Simulation summary

Within DFT (PBE), BaGd2PtO5 (P4/mbm) is found to have a density of 9.13 g/cm³, an energy above competing phases of 19 meV/atom and a cohesive energy of 6.01 eV/atom.
Within DFT (PBE), MgZn2-type ZrRu2 is found to have a density of 9.80 g/cm³, an energy above competing phases of 61 meV/atom, a cohesive energy of 6.94 eV/atom and a states at Fermi level of 1.07 per eV per atom.
Within DFT (PBE), RbIrS2 (R-3m) is found to have a volume of 21.4 Å³ per atom.
Within r²SCAN+U, cobalt(III) fluoride (CoF3) (I41/a) is found to have a largest atomic moment of 3.11 μB, a magnetisation of 0.00 T and a lead of parallel spins over the best other order of -95 meV per magnetic atom. In the lab, CoF3 (rhombohedral VF3 type, R-3c) shows an ordered moment of 4.4 μB (for Co, neutron diffraction).